Relaxed structures from a DFT study of one N2 molecule in amorphous GeS2

They can include metastable forms, forms that only their symmetry keeps from distorting, and reference structures, such as a clean host or a free molecule. Many lattices were held, and may come from another functional. Learned potentials proposed many of the starting structures, and made any amorphous part.

A cell of the film with one added N2 (34 Ge, 2 N and 68 S atoms), relaxed in r2SCAN+rVV10:
104
Lattice="13.7177 0.3392 -0.3942 0.3244 13.7285 0.0822 -0.3886 0.0841 14.7193" pbc="T T T"
S 13.122 2.524 0.128
S 10.051 8.077 0.139
S 12.773 10.074 0.109
S 2.141 10.792 0.137
Ge 4.92 7.512 0.369
S 2.883 6.562 0.597
S 6.846 6.454 0.739
S 10.388 4.449 0.91
Ge 8.654 13.222 0.945
Ge 8.667 3.084 1.203
S 13.035 6.623 1.304
S 9.389 11.215 1.338
S 2.55 0.41 1.421
S 9.929 1.054 1.416
S 4.519 3.499 1.403
Ge 11.893 8.556 1.396
S 6.446 0.453 1.6
S 5.071 9.282 1.709
S 13.27 13.011 2.122
Ge 0.466 1.038 2.301
Ge 3.409 5.221 2.27
S 11.24 3.827 2.661
S 7.659 3.685 3.081
S 9.403 6.726 3.329
Ge 11.633 13.793 3.28
S 1.671 4.343 3.366
S 11.807 9.267 3.508
Ge 0.413 6.158 3.639
S 4.887 6.211 3.641
Ge 6.337 0.378 3.816
Ge 9.521 4.61 3.926
N 7.227 9.07 4.025
S 4.62 1.743 4.146
S 1.578 8.005 4.114
N 8.212 9.587 4.065
S 5.895 12.047 4.192
S 10.487 12.13 4.192
S 11.878 1.681 4.628
Ge 11.102 7.439 4.57
S 12.795 6.036 4.984
Ge 3.553 7.419 4.998
S 8.035 1.106 5.077
S 3.848 9.678 5.372
Ge 9.414 13.033 5.923
S 9.712 4.306 6.122
S 6.848 6.759 6.207
S 0.202 12.029 6.29
Ge 12.357 0.384 6.392
Ge 4.582 1.787 6.362
Ge 6.151 11.907 6.372
S 10.221 7.997 6.54
S 2.402 2.146 6.598
S 3.324 6.213 6.876
Ge 8.883 6.243 6.948
S 8.261 11.42 6.938
S 6.046 3.365 7.042
S 4.916 10.124 7.072
Ge 5.389 5.481 7.346
S 10.794 13.614 7.543
S 5.808 13.799 7.583
S 13.277 1.668 7.957
Ge 0.946 11.542 8.341
Ge 1.781 1.052 8.438
S 1.471 9.386 8.466
S 2.791 12.692 8.786
S 13.333 5.037 8.963
S 10.339 3.109 9.122
S 9.088 6.273 9.161
S 5.407 5.986 9.525
S 11.982 8.471 9.539
S 13.133 11.974 9.591
S 2.646 2.355 10.002
Ge 7.39 5.255 10.236
Ge 0.002 9.501 10.158
Ge 12.001 3.913 10.359
Ge 12.982 6.685 10.42
S 7.12 3.042 10.479
S 9.405 13.72 10.494
Ge 9.173 2.199 10.766
S 12.98 2.087 11.168
S 1.282 7.01 11.559
S 11.631 5.574 11.818
Ge 2.311 1.688 12.127
S 0.89 8.952 12.128
S 7.913 6.245 12.191
S 9.616 10.676 12.273
Ge 9.803 12.891 12.524
S 1.654 13.457 12.542
S 4.547 5.21 12.702
S 9.904 2.801 12.775
S 4.339 1.67 13.084
Ge 11.845 1.718 13.079
S 4.321 8.658 13.147
Ge 11.303 9.015 13.102
S 1.535 3.502 13.209
S 11.809 13.235 13.377
S 7.917 13.596 13.501
Ge 6.533 5.269 13.637
Ge 3.618 3.594 13.947
S 6.97 3.118 14.141
S 4.735 12.273 14.061
Ge 8.161 10.04 14.25
Ge 2.605 12.912 14.501
Ge 3.884 10.324 14.576

A cell of the film with one added N2 (34 Ge, 2 N and 68 S atoms), relaxed in r2SCAN+rVV10:
104
Lattice="13.7177 0.3392 -0.3942 0.3244 13.7285 0.0822 -0.3886 0.0841 14.7193" pbc="T T T"
S 12.687 9.997 0.045
S 12.975 2.466 0.11
S 9.96 7.998 0.06
S 2.09 10.666 0.185
Ge 4.851 7.408 0.354
S 2.796 6.494 0.576
S 6.766 6.324 0.686
S 10.216 4.395 0.861
Ge 8.573 13.125 0.897
Ge 8.528 2.993 1.172
S 12.928 6.556 1.25
Ge 11.788 8.487 1.329
S 9.303 11.119 1.299
S 2.419 0.338 1.376
S 9.827 0.983 1.373
S 4.382 3.393 1.388
S 6.373 0.344 1.582
S 5.066 9.16 1.713
S 13.157 12.94 2.092
Ge 3.287 5.13 2.241
Ge 0.345 0.971 2.267
S 11.068 3.84 2.634
S 7.51 3.596 3.049
Ge 11.515 13.723 3.245
S 1.534 4.278 3.338
S 9.19 6.753 3.304
S 11.687 9.216 3.436
Ge 0.284 6.102 3.598
S 4.768 6.096 3.621
Ge 6.292 0.199 3.795
Ge 9.33 4.62 3.869
S 4.476 1.429 4.12
S 1.463 7.939 4.088
S 6.064 11.801 4.17
S 10.376 12.056 4.168
Ge 10.947 7.412 4.51
S 11.76 1.624 4.579
S 12.631 5.994 4.924
Ge 3.439 7.336 4.956
S 7.948 1.015 5.059
S 3.836 9.589 5.247
Ge 9.333 12.949 5.923
S 9.557 4.304 6.061
S 6.708 6.779 6.19
S 0.132 11.982 6.219
Ge 4.53 1.672 6.321
Ge 6.117 11.768 6.379
Ge 12.606 14.06 6.416
S 10.089 7.989 6.486
S 2.371 2.118 6.606
S 5.995 3.349 6.763
S 3.205 6.16 6.845
Ge 8.748 6.238 6.9
S 4.762 10.05 7.027
S 8.226 11.335 6.996
Ge 5.277 5.411 7.268
S 10.737 13.554 7.513
S 5.747 13.692 7.558
S 13.213 1.617 7.895
Ge 0.865 11.471 8.269
Ge 1.712 0.976 8.404
S 1.393 9.313 8.378
S 2.71 12.611 8.735
S 13.297 4.938 8.946
S 10.267 3.054 9.071
S 8.954 6.22 9.113
S 5.263 5.811 9.468
S 11.922 8.364 9.462
S 13.045 11.881 9.513
Ge 13.645 9.752 9.679
N 6.043 10.994 9.87
S 2.562 2.247 10.001
Ge 7.274 5.145 10.163
Ge 11.935 3.824 10.321
S 7.034 2.926 10.365
Ge 12.92 6.598 10.383
S 9.336 13.632 10.441
Ge 9.093 2.114 10.696
N 6.319 10.994 10.948
S 12.871 1.977 11.136
S 1.206 6.944 11.544
S 11.554 5.492 11.771
Ge 2.197 1.564 12.115
S 7.78 6.125 12.127
S 0.812 8.902 12.055
S 9.553 10.592 12.213
Ge 9.721 12.807 12.476
S 1.555 13.323 12.523
S 9.787 2.725 12.717
S 4.414 5.1 12.672
Ge 11.228 8.929 13.038
S 4.226 1.561 13.072
Ge 11.728 1.649 13.052
S 4.248 8.581 13.148
S 1.413 3.379 13.191
S 11.708 13.165 13.361
S 7.823 13.484 13.453
Ge 6.411 5.144 13.581
Ge 3.495 3.483 13.929
S 6.844 2.997 14.1
S 4.645 12.19 14.068
Ge 8.078 9.97 14.185
Ge 2.502 12.795 14.493
Ge 3.839 10.23 14.608

A cell of the film with one added N2 (34 Ge, 2 N and 68 S atoms), relaxed in r2SCAN+rVV10:
104
Lattice="13.7177 0.3392 -0.3942 0.3244 13.7285 0.0822 -0.3886 0.0841 14.7193" pbc="T T T"
Ge 4.342 10.176 -0.049
S 10.088 7.981 0.064
S 12.816 9.986 0.117
S 13.11 2.499 0.176
S 2.212 10.734 0.248
Ge 4.968 7.432 0.429
S 2.915 6.512 0.658
S 6.889 6.352 0.762
S 10.343 4.407 0.922
Ge 8.738 13.132 0.946
Ge 8.671 2.986 1.215
S 13.069 6.545 1.315
S 2.598 0.394 1.415
S 9.988 0.99 1.426
Ge 11.893 8.454 1.36
S 9.459 11.124 1.352
S 4.523 3.428 1.484
S 6.532 0.336 1.63
S 5.172 9.192 1.782
S 13.364 12.985 2.136
Ge 0.53 1.024 2.311
Ge 3.413 5.159 2.33
S 11.192 3.838 2.693
S 7.628 3.559 3.087
Ge 11.729 13.766 3.297
S 1.666 4.3 3.43
S 9.271 6.703 3.362
S 11.719 9.179 3.456
Ge 0.406 6.119 3.677
S 4.893 6.133 3.7
Ge 6.479 0.185 3.843
Ge 9.436 4.574 3.93
S 4.646 1.385 4.187
S 1.581 7.96 4.171
S 6.284 11.777 4.208
S 10.613 12.09 4.216
S 11.979 1.68 4.618
Ge 11.024 7.37 4.561
S 12.739 5.994 4.987
Ge 3.557 7.353 5.047
S 8.142 1.014 5.093
S 3.964 9.608 5.366
Ge 9.559 12.97 5.972
S 9.659 4.235 6.118
S 6.795 6.747 6.271
S 0.546 12.216 6.333
Ge 12.516 0.436 6.407
Ge 4.711 1.646 6.385
N 12.701 9.625 6.363
Ge 6.345 11.763 6.412
S 10.143 7.898 6.548
S 2.558 2.121 6.665
N 11.951 10.379 6.694
S 6.139 3.348 6.817
S 3.297 6.139 6.911
Ge 8.821 6.154 6.959
S 8.458 11.342 7.037
S 4.969 10.075 7.1
Ge 5.365 5.385 7.346
S 10.959 13.623 7.551
S 5.975 13.678 7.601
S 13.389 1.751 7.975
Ge 1.131 11.597 8.416
Ge 1.887 1.096 8.522
S 1.695 9.447 8.57
S 13.42 5.01 9.02
S 2.915 12.765 8.999
S 10.409 3.09 9.138
S 9.036 6.198 9.17
S 5.347 5.77 9.548
S 12.118 8.451 9.495
S 13.219 11.959 9.571
S 2.695 2.402 10.104
Ge 7.37 5.13 10.238
Ge 0.125 9.499 10.174
S 7.165 2.909 10.433
Ge 12.057 3.895 10.396
Ge 13.053 6.672 10.455
S 9.509 13.655 10.485
Ge 9.239 2.136 10.757
S 13.015 2.053 11.208
S 1.327 7.006 11.662
S 11.663 5.576 11.828
Ge 2.321 1.647 12.194
S 7.903 6.121 12.19
S 0.92 8.959 12.185
S 9.683 10.616 12.265
Ge 9.874 12.829 12.521
S 1.682 13.398 12.582
S 9.926 2.752 12.778
S 4.538 5.131 12.761
Ge 11.871 1.681 13.114
Ge 11.374 8.958 13.074
S 4.346 1.604 13.156
S 4.357 8.6 13.222
S 1.539 3.439 13.304
S 11.862 13.191 13.407
S 7.982 13.511 13.504
Ge 6.538 5.164 13.662
Ge 3.624 3.522 14.031
S 4.782 12.203 14.098
S 6.97 3.01 14.156
Ge 8.219 9.981 14.241
Ge 2.653 12.848 14.532
